Calculated properties

| formula | functional | remark | length of the breaking Cu-O bond in the transition state [angstrom] | Q_ads^TS (Bader, net) [e] | zero-point energy correction to the forward activation energy [eV] |
|---|---|---|---|---|---|
| the reaction Cu(CH3N(CH3)CH2C(CH3)O)* → Cu* + CH3N(CH3)CH2C(CH3)O* on Al/Cu-terminated θ-CuAl2(101) | rev-vdW-DF2 | the saddle has no imaginary mode on a rigid slab; the barrier may be too low, as DFT didn't follow the whole path; an earlier saddle may be higher | 2.30 | -2.08 | -0.01 |